Calculated properties

wurtzite HgTe in P63mc by DFT (r2SCAN) => stiffness matrix element C44 11.01 GPa, Poisson's ratio (Hill) 0.348, speed of sound (longitudinal, polycrystalline) 2.732 km s⁻¹, transverse wave speed cT in a polycrystalline solid 1.318 km s⁻¹, ΘD (elastic) 134.0 K [lab value: HgTe (F-43m): Poisson's ratio 0.35 (290 K, Hill average from single-crystal stiffnesses), longitudinal speed of sound 2.76 km/s (298 K), Debye temperature 141.5 K]
hexagonal Al5Si in P-62m by MACE-MPA-0 (machine-learned potential) => atomic volume 16 Å^3/atom